an O vacancy near the interface of SiO2 on Si0.75Ge0.25(001) strained to Si, 4.2 Å into the amorphous SiO2 from interface 1, at a site bonded to 2 Si by TASK (remark: one site in one model; shallow levels aren't counted) → sole stable charge state within the Si₀.₇₅Ge₀.₂₅ band gap 0.00 e